Computed values

- MgRhCu2 (P4/mmm), neutral N interstitial, 32-atom cell, from the pure elements: DFT-PBEsol formation enthalpy 0.3 eV
- MgSc3O (Pm-3m, No. 221), neutral scandium vacancy, 40 atoms per supercell, pure elements as reference: DFT-PBEsol formation enthalpy 1.9 eV
- MgY2HfO6 (P21/c, No. 14), neutral oxygen vacancy (site 3 of 3), 40 atoms per supercell, pure elements as reference: DFT-PBEsol formation enthalpy 6.8 eV
- Ca4AuGa3 (Pmm2, No. 25), neutral calcium vacancy (next to 4 Au and 3 Ga), 32 atoms per supercell, pure elements as reference: SevenNet-l3i5 (machine-learned potential) (remark: doubtful: it relaxed to a cell whose proportions differ from the given one's by over 8%) formation enthalpy 1.8 eV
- Ti2Rh6B (Fm-3m, No. 225), neutral oxygen interstitial, 36 atoms per supercell, pure elements as reference: DFT-r2SCAN formation enthalpy -0.2 eV
- Ga3P2As (Cc, No. 9), neutral arsenic-on-gallium antisite defect (site 2 of 3), 36 atoms per supercell, pure elements as reference: MACE-MPA-0 (machine-learned potential) formation enthalpy 1.8 eV
- Ba8Bi5Se (I-4), neutral Ba vacancy (9-fold site), 28-atom cell, from the pure elements: DFT (LDA) (remark: doubtful: it includes the strain energy of another functional's geometry) formation enthalpy 3.4 eV
- Hf3P (Cmcm, No. 63), neutral hafnium vacancy (10-fold site), 24-atom simulation cell, Hf-rich chemical potentials: DFT-r2SCAN formation enthalpy 3.0 eV
- Ba3In2O4S2 (I4/mmm, No. 139), neutral sulfur vacancy, 33 atoms per supercell, pure elements as reference: DFT-r2SCAN formation enthalpy 2.7 eV
- VNi (P4/nmm), neutral Ni vacancy, 32-atom cell, Ni-rich: r2SCAN+rVV10 formation enthalpy 1.9 eV
- ZrMo2Se4Te2, neutral molybdenum vacancy (next to 5 Se and 1 Te) in a sheet, 27 atoms per supercell, pure elements as reference: DFT-HSE06 (remark: doubtful: it includes the strain energy of another functional's geometry) formation enthalpy 4.8 eV
- Sr2Cu4AsSb3 (P-4m2, No. 115), neutral strontium vacancy, 30 atoms per supercell, pure elements as reference: DFT-PBEsol formation enthalpy 3.4 eV